First-principles data

Task: estimate the DFT (LDA) result for a (0001) film of Fe2Co2Ge (about 12 Å thick (on the ordered crystal's own axes)).
Answer: net moment 1.45 μB per atom

Task: estimate the r2SCAN+SOC result for a neutral hydrogen interstitial defect (H(i)) in CuBaSi (space group P4/nmm, #129) (24 atoms/cell).
Answer: density of states within about 0.4 eV of the Fermi level 0.500 states/eV per atom

Task: estimate the DFT (LDA) result for a neutral rubidium vacancy (VRb) (6-fold site) in CaRb4Br6 (space group R-3c, #167) (44-atom host supercell, chemical potentials taken from the elemental phases) (remark: doubtful: it includes the strain energy of another functional's geometry).
Answer: defect formation energy 5.06 eV

Task: estimate the DFT (LDA) result for a (100) slab of Ti3Se (space group I-4, #82) (10.1 Å thick film) (remark: doubtful: it includes the strain energy of another functional's geometry).
Answer: surface energy 2.04 J/m²

Q: What does vdW-DF3-opt1 give for a (110) film of Al5NiRh2Ru2 (about 8 Å thick, with platinum in place of the outermost ruthenium)?
A: The work function is 5.07 eV.

Q: What does r2SCAN+SOC give for a (10-10) slab of InAuZr (space group P-62m, #189) (6.2 Å thick film) (remark: doubtful: it includes the strain energy of another functional's geometry)?
A: The surface energy is 1.59 J/m².

Q: What does DFT-HSE06 give for the (10-10) surface of YIrBi (space group P-62m) (19.7 Å film)?
A: The density of states within about 0.2 eV of the Fermi level is 0.403 states/eV per atom.

Q: What does DFT-HSE06 give for a (10-11) slab of Co6W7 (space group R-3m, #166) (12.2 Å thick film)?
A: The theoretical band gap is 0.00 eV.

Q: What does vdW-DF-cx give for GeScGaTe4 (space group I-4, #82)?
A: The energy of formation is -0.38 eV per atom.

Task: estimate the PBEsol+DMFT result for Co5Ni (space group P-62m).
Answer: largest lasting moment of a d shell in the paramagnet 0.799 μB, largest instantaneous moment of a d shell 1.623 μB and mass enhancement of the quasiparticles 2.230

Task: estimate the DFT-PBEsol result for Pd7Mn (space group Fm-3m, #225) (remark: not the ground state).
Answer: lattice constant a 7.740 Å

Task: estimate the optB88-vdW result for the (110) surface of Hf3P (space group I-4) (15.0 Å film).
Answer: theoretical band gap 0.00 eV

Q: What does DFT (LDA) give for a (11-20) slab of Cr2AlC (chromium aluminum carbide) (space group R-3m, #166) (4.2 Å thick film) (remark: doubtful: it includes the strain energy of another functional's geometry)?
A: The surface energy is 3.33 J/m².

Q: What does r2SCAN+rVV10 give for a substitutional iridium impurity at the cobalt site (IrCo) (site 1 of 3) in Al6Co5Ru (space group C2/m, #12) (substitution level 1/15)?
A: The substitution energy is -0.95 eV.

Task: estimate the EAM (force field) result for Ti3TaW4 (space group Cmm2).
Answer: volume 16.8 Å³ per atom

Task: estimate the mBEEF result for a (001) slab of RhSrAs (space group P2_13, #198) (13.0 Å thick film).
Answer: work function 3.48 eV